Ni3Au2In2 [R-3m], (0001) surface, 13.3 Å film; HSEsol (remark: doubtful: it includes the strain energy of another functional's geometry); surface energy per unit area 1.22 J m-2
(11-20)-oriented Mg<sub>2</sub>Cd<sub>2</sub>S<sub>3</sub>Te surface [#156], 10.5 Å thick; GGA-PBEsol; surface energy per unit area 0.35 J m-2
CsRb3OBr2 [Immm]; r²SCAN (remark: doubtful: the cell and its end members may not have kept one structure); mixing energy relative to Rb<sub>4</sub>OBr<sub>2</sub> and Cs<sub>4</sub>OBr<sub>2</sub> in the I4/mmm structure 22.48 meV per atom
TaVPt<sub>4</sub>Ni<sub>2</sub> [#21]; GGA-PBEsol; average DOS within approximately ±0.4 eV of the Fermi level 0.742 states/eV per atom; spin polarization P close to the Fermi level 7.78 %; max. atomic spin moment m<sub>s</sub> 0.416 μB; mixing energy relative to TaPt<sub>2</sub>Ni and VPt<sub>2</sub>Ni in the I-4m2 structure 7.008 meV per atom
(110)-oriented MoIr surface [#123], 9.7 Å thick; HISS+SOC; work function Φ 4.68 eV
(010)-oriented LiFeAl<sub>2</sub>O<sub>6</sub> surface [#12], 8.4 Å thick; r²SCAN+rVV10 (remark: not the ground state; doubtful: it includes the strain energy of another functional's geometry); surface energy per unit area 1.66 J m-2
RbMgSbBr6 [P312], (11-20) surface, 14.1 Å film; r²SCAN; conduction band minimum below the vacuum level 3.85 eV
InAl4N2P3 [R3m], (11-20) surface, 3.6 Å film; GGA-PBEsol; conduction band minimum below the vacuum level 3.72 eV
(10-10)-oriented BaRhPt<sub>2</sub>Ga<sub>4</sub> surface [#166], 4.9 Å thick; GGA-PBEsol; surface energy per unit area 1.20 J m-2
Ba2GaSi3 [Fmmm], neutral Ga vacancy, 24-atom cell, from the pure elements; r²SCAN; energy of formation 0.78 eV
Pd<sub>2</sub>AgSn<sub>4</sub> [#12]; r²SCAN; average DOS within approximately ±0.4 eV of the Fermi level 0.357 states/eV per atom
D022 Pd<sub>3</sub>In, Pt at the Pd position (site 1 of 2), substituted fraction x = 1/24; GGA-PBEsol; energy of substitution 0.18 eV
Ir<sub>2</sub>Co<sub>3</sub> [#139], Pd at the Ir position, substituted fraction x = 1/10; GGA-PBEsol; energy of substitution 0.27 eV
(11-20)-oriented Zr<sub>3</sub>NbC<sub>2</sub>N<sub>2</sub> surface [#187], 6.3 Å thick; GGA-PBEsol; average DOS within approximately ±0.2 eV of the Fermi level 0.573 states/eV per atom
CdZn<sub>3</sub>S<sub>3</sub>Se [#156], neutral Zn-on-Cd antisite (next to 1 S and 3 Se), supercell size: 48 atoms; HSE; computed largest energy gap near the Fermi level 1.953 eV; computed electronic gap between occupied and empty levels 1.953 eV
LaIr2Ga2 [P4/nmm], neutral Ir vacancy (4-fold site), 30-atom cell, from the pure elements; r²SCAN; energy of formation 1.63 eV